Calculated properties

DFT-r2SCAN run on CuAsSe (Pbcn) finished: Cu phonon band center = 131 cm^-1, As phonon band center = 170 cm^-1, Se phonon band center = 156 cm^-1
DFT-r2SCAN run on Mg6HfO8 (magnesium hafnium oxide) (Fm-3m, no. 225) finished: Mg phonon band center = 314 cm^-1, Hf phonon band center = 175 cm^-1, O phonon band center = 437 cm^-1